Computed values

crystal, symmetry, system, functional, remark, result
Ruddlesden-Popper Sr2TiO4, I4/mmm, "Na substituting for Ti, 1 in 5", r2SCAN, -, lattice constant a 3.950 Å; lattice constant c 12.57 Å; mean distance from the doped site to its 6 nearest neighbours 2.150 Å; change in volume per atom 3.089 %
rhombohedral MgCu₅ intermetallic, R32, "neutral missing Cu atom (v_Cu) (next to 10 Cu and 2 Mg), 24-atom cell, Mg-rich", HSE06, doubtful: it includes the strain energy of another functional's geometry, defect formation energy 0.96 eV
tetragonal CaZn₂Sn₂ intermetallic, I4/mmm, "(100) surface, 6.7 Å film", PET-OMAD-S (machine-learned potential), -, surface energy 0.60 J/m2
hexagonal BaSr₂Au₆ intermetallic, P6/mmm, -, PET-OMat-S (machine-learned potential), -, bulk modulus 46 GPa
monoclinic Ag₂HgSiS₃Te, Cm, -, HSE06, -, calculated band gap 1.16 eV
silica (SiO₂), -, "thin (10-11)-oriented layer, about 14 Å thick, with S for the outermost O", WC, -, ionization energy 6.17 eV
tetragonal BaSrTe₂ (barium strontium telluride), P4/mmm, "neutral Sr-on-Ba antisite (Sr_Ba), 32-atom cell", TM, -, calculated widest gap near the Fermi level 1.734 eV; calculated gap between filled and empty levels 1.734 eV
H4Hg2N2BrCl, Pmm2, -, rev-vdW-DF2, -, mean electron mass 0.54 m_e
tetragonal U₂Fe₂Sn intermetallic, P4/mbm, "(100) surface, 3.6 Å film", SOGGA, doubtful, calculated band gap 0.00 eV
cubic MgTi₃C (magnesium titanium carbide), Pm-3m, "neutral Mg-on-Ti antisite (Mg_Ti), 40-atom cell", r2SCAN, -, density of states within about 0.4 eV of the Fermi level 0.591 states/eV per atom
Sc5S6, C2/m, "(010) surface, 5.4 Å film", HSE06, -, density of states within about 0.2 eV of the Fermi level 0.299 states/eV per atom
tetragonal LiAgAl₂Se₄ (lithium silver aluminum selenide), I-42m, -, HSE06, -, calculated widest gap near the Fermi level 2.559 eV; calculated gap between filled and empty levels 2.559 eV
ZrSe₂I₂, -, "Te substituting for Se (Te_Se) (site 1 of 2) in a sheet, 1 in 12", PBEsol, doubtful, electron affinity 4.46 eV
Y2GaSnGe, P21/m, -, rev-vdW-DF2, -, density of states within about 0.4 eV of the Fermi level 0.533 states/eV per atom
rhombohedral niobium disulfide (NbS₂), R3m, "nanosheet, 4 layers", HSE06+D3(BJ), -, density of states within about 0.2 eV of the Fermi level 0.529 states/eV per atom
monoclinic InGa₃Al₂N₆ (indium gallium aluminum nitride), P2, "neutral In-on-Ga antisite (In_Ga) (site 1 of 2), 24-atom cell", HSE06, -, calculated widest gap near the Fermi level 2.895 eV; calculated gap between filled and empty levels 2.895 eV
tetragonal MgHfRh₄Zn₂ intermetallic, P4/mmm, "neutral missing Hf atom (v_Hf), 32-atom cell", LDA, -, density of states within about 0.4 eV of the Fermi level 0.592 states/eV per atom
tetragonal Hf₃Ru₂Pd intermetallic, P4/mmm, "(101) surface, 12.1 Å film", PBEsol, -, density of states within about 0.2 eV of the Fermi level 0.677 states/eV per atom
rhombohedral MgSc₂O (magnesium scandium oxide), R3m, "(11-20) surface, 8.0 Å film", r2SCAN, -, surface energy 1.17 J/m2
tetragonal ScRuGa₅ intermetallic, P4/mmm, "neutral missing Sc atom (v_Sc), 28-atom cell", HISS, -, density of states within about 0.4 eV of the Fermi level 0.322 states/eV per atom
tetragonal SrRh₂SiAs, I4mm, -, MS-B86bl, -, density of states within about 0.2 eV of the Fermi level 0.491 states/eV per atom
orthorhombic La₂In intermetallic, Pnma, -, r2SCAN, -, energy of formation -0.49 eV/atom
ilmenite SnTiO₃, -, "nanosheet, 1 layer", rVV10, -, ionization energy 5.48 eV
orthorhombic CsRbAgP (cesium rubidium silver phosphide), Ama2, -, r2SCAN, -, mean electron mass 0.55 m_e